2×1-reconstructed Si(001) with all other surface sites terminated by H, reaction Si(SiH3)4(g) → Si(SiH3)3* + SiH3* (dissociative adsorption) at the two atoms of one dimer (bare Si and bare Si), simulation cell of area 2.36 nm²
functional: r2SCAN+rVV10
length of the new Si-Si bond in the product (shorter of two): 2.33 Å
length of the new Si-Si bond in the product (longer of two): 2.37 Å